Computed values

HSE predicts that Au₆GeBi₂ in P3̄m1 has a calculated VBM–CBM gap of 0.00 eV.